Q: What does transition-state theory on r2SCAN+rVV10 (no better than guessing on published processes) give for the initial uptake of (1,3-cyclohexadiene)(p-cymene)ruthenium after the inhibitor aniline (100 Pa; a full layer wherever it stays) on bare Ru(0001) as against amorphous SiO2 with 4.1 × 10¹⁴ OH/cm² (at 10 Pa precursor) (remark: this method missed its lab check on sticking probabilities; first steps on ideal surfaces, not a film's selectivity; one patch of a glass that a learned potential made; the limits are for a further step that takes 1 s or no time; the slab has a lower form; this approach missed its lab check on selectivity; uptake on Ru(0001) may be too high; uptake on SiO2 may be too low)?
A: The lower limit of log_10[R_uptake(Ru(0001))/R_uptake(SiO2)] at 150 °C is -0.1, the lower limit of log_10[R_uptake(Ru(0001))/R_uptake(SiO2)] at 250 °C is 0.0, the lower limit of log_10[R_uptake(Ru(0001))/R_uptake(SiO2)] at 350 °C is 0.1, the upper end of the range of log10(rate on Ru(0001) / rate on SiO2) for uptake at 150 °C is 5.8, the upper end of the range of log10(rate on Ru(0001) / rate on SiO2) for uptake at 250 °C is 7.2 and the upper end of the range of log10(rate on Ru(0001) / rate on SiO2) for uptake at 350 °C is 8.3.

Task: estimate the r2SCAN ΔSCF on r2SCAN+rVV10 geometries result for a C atom (in C4H9S; bonded to 2 H, C and S) of reacted BuSH (split into C4H9S (on Rh) and H (on Rh)) on clean Rh(111) (surface coverage 1.01 nm⁻²) (remark: not checked against measurements; other products may be lower).
Answer: core-level C 1s binding-energy shift (relative to C bonded to 2 H, C and S in gaseous BuSH, after adding the adsorbate-free surface's work function) -1.34 eV, initial-state part of the C 1s shift (relative to C bonded to 2 H, C and S in gaseous BuSH, after adding the adsorbate-free surface's work function) 1.45 eV and final-state (screening) part of the C 1s shift (relative to C bonded to 2 H, C and S in gaseous BuSH, after adding the adsorbate-free surface's work function) -2.79 eV

Task: estimate the rev-vdW-DF2//r2SCAN+rVV10 result for the reaction O-H* + MoCl5 → O-MoCl4* + HCl at a full inhibitor layer of trimethoxy(phenyl)silane (bound by SiPh(OMe)3 + H* → SiC8H11O2* + CH4O; 2.1 per nm²) on amorphous SiO2 with 4.1×10¹⁴ OH/cm² (surface cell area 1.45 nm²) (remark: not checked against measurements; an unconfirmed saddle; one patch of a glass that a learned potential made; the slab has a lower form).
Answer: ΔETS (vs. separated reactants) 0.34 eV, reaction barrier from the adsorbed state 0.91 eV and inhibitor-induced shift in transition-state energy (inhibited minus uninhibited surface, each at its best site) 0.65 eV

Q: What does PW6B95-D3(BJ)//ωB97X-D3(BJ) give for the gas-phase reaction Hf(CH3)2Cp2 + SiH3NHSiH3 → Hf(N(SiH3)2)(CH3)2Cp + CpH (second reactant: a molecular model of an imide bridge; surface modeled: silicon nitride) (remark: not checked against measurements)?
A: The heat of reaction ΔH at 298 K is 70.1 kJ/mol.

Q: What does r2SCAN+rVV10 give for a free-standing (101) film of 8 cation layers cut from polar orthorhombic (Pca21) HfO2 (polar axis c, with 3 × (O added as a peroxide) on each face per 36 Å² cell) (remark: not checked against measurements; it may have no barrier to the lower form; only metastable)?
A: The interlayer relaxation between cation layers 7 and 8 relative to the bulk (numbered from the positive polar surface) is -2.3 %.

Task: estimate the r2SCAN+rVV10 result for PH3 adsorbed on clean Si(100)-p(2×2) with buckled dimers (surface cell area 1.18 nm²).
Answer: shortest P–Si distance between the molecule and the surface (P in the molecule, Si in the surface) 2.29 Å

Q: What does RPBE//rev-vdW-DF2 give for MoF6 on the (110) surface of molybdenum precovered with 14.3 zinc atoms per nm² (supercell area of 1.12 nm²) (remark: the same calculation in rev-vdW-DF2 missed its lab check on clean surfaces)?
A: The Ead (negative = bound) is -0.85 eV and the weakening of adsorption relative to the clean surface (positive if weaker) is 0.61 eV.

Q: What does r²SCAN give for Si at the fcc Cu Σ13 (320)[001] symmetric tilt boundary (solute on the roomiest Cu site, 0.69 nm² of boundary per solute atom) (remark: this method missed its lab check)?
A: The segregation energy ΔE_seg from a bulk Cu substitutional site (negative if bound) is 0.15 eV.